Computed values

| Formula | Case | Theory | Remark | Result |
|---|---|---|---|---|
| methylated amorphous SiO2 (a model of SiOCH), with 2.8 Si-CH3 and 1.4 OH per nm² | HfCl4 adsorbed on a full inhibitor layer of butylphosphonic acid (bound by BuPO3H2 + OH* → PC4H10O3* + H2O; 0.7 per nm²), 1.45 nm² cell | transition-state theory on rev-vdW-DF2//r2SCAN+rVV10 | not checked against measurements; one patch of a glass that a learned potential made; the slab may have a lower form; with estimated vibrations | Arrhenius parameter E$_{a}$ of molecular desorption at 250 °C 1.45 eV; log10 k$_{des}$ (k$_{des}$ in s⁻¹) for desorption of the intact molecule at 150 °C 0.2; log10 k$_{des}$ (k$_{des}$ in s⁻¹) for desorption of the intact molecule at 250 °C 3.5; log10 k$_{des}$ (k$_{des}$ in s⁻¹) for desorption of the intact molecule at 350 °C 5.7 |
| bare (110) face of tungsten | tetrakis(dimethylamido)hafnium adsorbed on a full inhibitor layer of butanethiol (bound by BuSH → C4H9* + S* + ½ H2; 2.7 per nm²), 1.48 nm² supercell | transition-state theory on optB88-vdW//r2SCAN+rVV10 | not checked against measurements; with estimated vibrations | Arrhenius parameter E$_{a}$ of molecular desorption at 250 °C 0.98 eV; log10 k$_{des}$ (k$_{des}$ in s⁻¹) for desorption of the intact molecule at 150 °C 7.3; log10 k$_{des}$ (k$_{des}$ in s⁻¹) for desorption of the intact molecule at 250 °C 9.6; log10 k$_{des}$ (k$_{des}$ in s⁻¹) for desorption of the intact molecule at 350 °C 11.1 |
| bare Ru(0001) | tetrakis(dimethylamido)hafnium adsorbed, 1.01 nm² cell | transition-state theory on r2SCAN+rVV10 | crowded by its periodic images | Arrhenius parameter E$_{a}$ of molecular desorption at 250 °C 3.99 eV; base-10 logarithm of the Arrhenius A factor for non-dissociative desorption in s⁻¹ at 250 °C 23.6; log10 k$_{des}$ (k$_{des}$ in s⁻¹) for desorption of the intact molecule at 150 °C -23.9; log10 k$_{des}$ (k$_{des}$ in s⁻¹) for desorption of the intact molecule at 250 °C -14.8; log10 k$_{des}$ (k$_{des}$ in s⁻¹) for desorption of the intact molecule at 350 °C -8.6; log10 k$_{des}$ (k$_{des}$ in s⁻¹) for desorption of the intact molecule at 450 °C -4.2 |
| amorphous Si$_{3}$N$_{4}$ with 4.3×10¹⁴ cm⁻² NH$_{2}$ and 4.3×10¹⁴ cm⁻² NH | isopropanol adsorbed, 1.16 nm² supercell | transition-state theory on ωB97M-V//r2SCAN+rVV10 | not checked against measurements; one patch of a glass that a learned potential made; the slab has a lower form | Arrhenius parameter E$_{a}$ of molecular desorption at 250 °C 0.78 eV; log10 k$_{des}$ (k$_{des}$ in s⁻¹) for desorption of the intact molecule at 150 °C 7.5; log10 k$_{des}$ (k$_{des}$ in s⁻¹) for desorption of the intact molecule at 250 °C 9.3; log10 k$_{des}$ (k$_{des}$ in s⁻¹) for desorption of the intact molecule at 350 °C 10.5; log10 k$_{des}$ (k$_{des}$ in s⁻¹) for desorption of the intact molecule at 450 °C 11.4 |
| amorphous Al$_{2}$O$_{3}$ with 7.2×10¹⁴ OH/cm² | bis(tert-butylimido)bis(dimethylamido)molybdenum adsorbed on a full inhibitor layer of (dimethylamino)trimethylsilane (bound by SiMe3(NMe2) + H* → SiC3H9* + C2H7N; 2.7 per nm²), less one molecule per cell,, 1.11 nm² supercell | transition-state theory on HSE06-D3(BJ)//r2SCAN+rVV10 | not checked against measurements; crowded by its periodic images; one patch of a glass that a learned potential made; the slab has a lower form; with estimated vibrations | Arrhenius parameter E$_{a}$ of molecular desorption at 250 °C 1.11 eV; log10 k$_{des}$ (k$_{des}$ in s⁻¹) for desorption of the intact molecule at 150 °C 6.5; log10 k$_{des}$ (k$_{des}$ in s⁻¹) for desorption of the intact molecule at 250 °C 9.0; log10 k$_{des}$ (k$_{des}$ in s⁻¹) for desorption of the intact molecule at 350 °C 10.7 |
| amorphous HfO$_{2}$ with 6.7×10¹⁴ OH/cm² | tetrakis(dimethylamido)hafnium adsorbed on a full inhibitor layer of benzenethiol (bound by PhSH + OH* → C6H5S* + H2O; 4.2 per nm²), less one molecule per cell,, 1.19 nm² supercell | transition-state theory on r2SCAN+rVV10 | not checked against measurements; one patch of a glass that a learned potential made; with estimated vibrations | Arrhenius parameter E$_{a}$ of molecular desorption at 250 °C 0.77 eV; base-10 logarithm of the Arrhenius A factor for non-dissociative desorption in s⁻¹ at 250 °C 19.1; log10 k$_{des}$ (k$_{des}$ in s⁻¹) for desorption of the intact molecule at 150 °C 9.8; log10 k$_{des}$ (k$_{des}$ in s⁻¹) for desorption of the intact molecule at 250 °C 11.6; log10 k$_{des}$ (k$_{des}$ in s⁻¹) for desorption of the intact molecule at 350 °C 12.8 |
| pristine (100) surface of TiN | bis(ethylcyclopentadienyl)ruthenium adsorbed on a full inhibitor layer of hexafluoroacetylacetone (enol) (bound by Hhfac → C5HO2F6* + ½ H2; 2.8 per nm²), less one molecule per cell,, 1.78 nm² supercell | transition-state theory on optB88-vdW//r2SCAN+rVV10 | not checked against measurements; its electronic state is in doubt; with estimated vibrations | Arrhenius parameter E$_{a}$ of molecular desorption at 250 °C 0.73 eV; log10 k$_{des}$ (k$_{des}$ in s⁻¹) for desorption of the intact molecule at 150 °C 9.5; log10 k$_{des}$ (k$_{des}$ in s⁻¹) for desorption of the intact molecule at 250 °C 11.2; log10 k$_{des}$ (k$_{des}$ in s⁻¹) for desorption of the intact molecule at 350 °C 12.3 |